Computed values

formula & space group & system & theory & remark & result \\
\hline
a-ZnSnO3 & - & interstitial Co atom, mean value for the sites sampled & HSE06 & this method failed its lab check; a learned potential made the glass; only 1 of 6 sites gave a value & ε(0/1+) − E_v 2.94 eV; donor ionization energy (0/1+) -0.42 eV \\
Ba3ZnON2 & P4/mmm, no. 123 & Mn on the Zn site & HSE06 & - & ε(0/1+) − E_v 0.78 eV; donor ionization energy (0/1+) 0.51 eV; acceptor ionization energy (1−/0) 0.89 eV; E_c − ε(1−/0) 0.40 eV \\
CdSiSb2 & I-42d, no. 122 & O on the Sb site & HSE06 & - & ε(1−/1+) − E_v 0.44 eV; E_c − ε(1−/1+) 0.50 eV \\
rock-salt lead monotelluride & - & interstitial H atom & HSE06 & - & ε(1−/1+) − E_v 0.78 eV; E_c − ε(1−/1+) 0.36 eV \\
Cu3PSe3S & Cm, no. 8 & interstitial H atom & HSE06 & - & ε(1−/1+) − E_v 0.49 eV; E_c − ε(1−/1+) 0.64 eV \\
calcium magnesium silicide & Pnma, no. 62 & N on the Si site & HSE06 & further charges may be stable & ε(0/1+) − E_v 0.10 eV; donor ionization energy (0/1+) 0.20 eV \\
rhombohedral lanthanum aluminium oxide & R-3c, no. 167 & complex of Hf on the Al site and N on the O site & PBE0 & - & ε(0/2+) − E_v 1.78 eV \\
PtSi3P2 & P1, no. 1 & interstitial H atom & HSE06 & - & ε(1−/1+) − E_v 0.90 eV; E_c − ε(1−/1+) 0.12 eV \\
silver pyrotungstate & P-1, no. 2 & Ta on the W site, Wyckoff position 2i (0.23, 0.79, 0.05) & r2SCAN with HSE06 band edges & further charges may be stable & acceptor ionization energy (1−/0) 0.67 eV; E_c − ε(1−/0) 2.18 eV \\
Ca2AuSb & Fm-3m, no. 225 & C on the Sb site & HSE06 & - & acceptor ionization energy (1−/0) 0.00 eV; E_c − ε(1−/0) 0.36 eV \\
In3AlSb4 & P-43m, no. 215 & interstitial H atom & DD-RSH-CAM & - & ε(1−/1+) − E_v 0.49 eV; E_c − ε(1−/1+) 0.43 eV \\
polar orthorhombic zirconium(IV) oxide & - & Ru on the Zr site & r2SCAN with HSE06 band edges & - & ε(2−/1−) − E_v 3.81 eV; E_c − ε(2−/1−) 1.68 eV; ε(4−/2−) − E_v 4.43 eV; E_c − ε(4−/2−) 1.07 eV \\
ternary skutterudite Ge3Ir2S3 & R-3 & interstitial H & HSE06 & - & ε(1−/1+) − E_v 0.28 eV; E_c − ε(1−/1+) 1.31 eV \\
BaYCuTe3 & Cmcm, no. 63 & Te vacancy, on the 8f position with (x, y, z) = (0, 0.36, 0.56) & HSE06 & further charges may be stable & ε(0/2+) − E_v 0.81 eV; E_c − ε(0/2+) 0.35 eV \\
SbSiTe3 & R-3 & interstitial H & HSE06 & - & ε(1−/1+) − E_v 0.13 eV; E_c − ε(1−/1+) 0.80 eV \\
monoclinic hafnium(IV) oxide & - & Nb on the Hf site & r2SCAN with HSE06 band edges & - & ε(0/1+) − E_v 3.81 eV; donor ionization energy (0/1+) 1.87 eV; E_c − ε(1−/0) 1.23 eV; E_c − ε(2−/1−) 0.03 eV \\